Simulation summary

Calculations on a neutral Si vacancy in Nb2PtSi2 in P4/mbm (30-atom cell, from the pure elements) with vdW-DF2 (remark: doubtful: it includes the strain energy of another functional's geometry) yield an E_f of 0.02 eV.
With GGA-PBEsol, we obtain for the (110) facet of AsBa4Se2 in Cmcm (slab thickness = 8.7 Å) a surface energy γ of 0.49 J/m^2.